Within HSE, LaNbO₃(TeO₃) (P-1) is found to have a computed band gap E_g of 4.84 eV.

MnAl₂Po₄ (I-42m) was studied in HSE, where its computed band gap E_g equals 1.13 eV.

MgSi2B12 (Pnma) was studied in r²SCAN, where its computed band gap E_g equals 2.11 eV.

Within r²SCAN, Ta₂PtAl₃ (R-3m) is found to have a computed band gap E_g of 0.00 eV.

Within r²SCAN, La₂CoAu (R-3m) is found to have a computed band gap E_g of 0.00 eV.

Sn₂SeCl₂ (R-3m) was studied in HSE, where its computed band gap E_g equals 1.48 eV.

Within r2SCAN+U, BaLa₄Cr₄TiO₁₅ (C2/c) is found to have a computed band gap E_g of 2.25 eV.

Within HSE, KCoIrS₃ (P2₁/m) is found to have a computed band gap E_g of 2.15 eV.

Within HSE, Y₂HgO₄ (C2/m) is found to have a computed band gap E_g of 3.72 eV.

Within HSE, NiCoTe₂ (Ibam) is found to have a computed band gap E_g of 0.00 eV.

Within HSE, green phase BaSm₂CuO₅ (remark: 4f levels left out) is found to have a computed band gap E_g of 3.72 eV.

Within r2SCAN+U, SrNiCmO4 (I4mm) is found to have a computed band gap E_g of 0.00 eV.